compound & symmetry & case & functional & volume [Å³ per atom] \\
\hline
ScNiF$_{6}$ (scandium nickel fluoride) & #148 & under 1.5 GPa & r²SCAN & 12.2 \\